Calculations on ordered HgS0.5Se0.5 (P63mc) with PBE (remark: without LO-TO splitting) yield a highest-frequency Γ mode without LO–TO splitting of 241 cm^-1.

With PET-MAD-S 1.6+D3(BJ) (machine-learned potential), we obtain for ZnGeBr6 (R3) (remark: without LO-TO splitting) a highest-frequency Γ mode without LO–TO splitting of 246 cm^-1.

Calculations on Ge7C (P3m1) with PET-OMat-S (machine-learned potential) (remark: without LO-TO splitting) yield a highest-frequency Γ mode without LO–TO splitting of 576 cm^-1.

With PET-OMAD-S (machine-learned potential), we obtain for In2Ga2As3Sb (Cm) (remark: without LO-TO splitting) a highest-frequency Γ mode without LO–TO splitting of 245 cm^-1.

Calculations on MnFe6 (C2/m) with SevenNet-0 (machine-learned potential) (remark: without LO-TO splitting) yield a highest-frequency Γ mode without LO–TO splitting of 251 cm^-1.

Calculations on TiNbRu4Al2 (R-3m) with PBEsol (remark: without LO-TO splitting) yield a highest-frequency Γ mode without LO–TO splitting of 323 cm^-1.

With PBE, we obtain for TaNbC (P3m1) (remark: without LO-TO splitting) a highest-frequency Γ mode without LO–TO splitting of 634 cm^-1.

Calculations on Zn4SSeTe2 (Cm) with PBE (remark: without LO-TO splitting) yield a highest-frequency Γ mode without LO–TO splitting of 274 cm^-1.

With PBEsol, we obtain for GaVC2 (P63mc) (remark: without LO-TO splitting) a highest-frequency Γ mode without LO–TO splitting of 834 cm^-1.

With PET-MAD-S 1.6 (machine-learned potential), we obtain for Nb3CN2 (Immm) (remark: without LO-TO splitting) a highest-frequency Γ mode without LO–TO splitting of 646 cm^-1.

Calculations on LuHf2Zr (P-6m2) with PBEsol (remark: without LO-TO splitting) yield a highest-frequency Γ mode without LO–TO splitting of 150 cm^-1.

With MACE-MPA-0 (machine-learned potential), we obtain for TiNbGe2 (Cmmm) (remark: without LO-TO splitting) a highest-frequency Γ mode without LO–TO splitting of 254 cm^-1.

With PBEsol, we obtain for Ga4C3 (R-3m) (remark: without LO-TO splitting) a highest-frequency Γ mode without LO–TO splitting of 670 cm^-1.

Calculations on InGa2PAs2 (I-4m2) with PBEsol (remark: without LO-TO splitting) yield a highest-frequency Γ mode without LO–TO splitting of 334 cm^-1.

Calculations on FeCoNi (P3m1) with EAM (force field) (remark: without LO-TO splitting) yield a highest-frequency Γ mode without LO–TO splitting of 266 cm^-1.

With PET-OMat-S (machine-learned potential), we obtain for LaSH (P4/nmm) (remark: without LO-TO splitting) a highest-frequency Γ mode without LO–TO splitting of 965 cm^-1.